{"formula": "bare TiN(100) surface", "case": "reaction Ru(PhEt)(Et-chd) → Ru(PhEt)* + Et-chd* (Ru(PhEt)(Et-chd) = (1-ethyl-1,4-cyclohexadiene)(ethylbenzene)ruthenium) at a full inhibitor layer of butylphosphonic acid (bound by BuPO3H2 → PC4H10O3* + ½ H2; 5.6 per nm²), A = 1.78 nm² per cell", "xc": "optB88-vdW//r2SCAN+rVV10", "remark": "not checked against measurements; a structure isn't fully relaxed; a surface atom is drawn up, over an unknown barrier; from a constrained structure, not a true saddle; its electronic state is in doubt", "transition-state energy (relative to the separated reactants) [eV]": 10.26, "activation barrier (from the adsorbed state) [eV]": 10.96, "shift of the transition-state energy by the inhibitor (inhibited less uninhibited surface, each at its best site) [eV]": 10.28}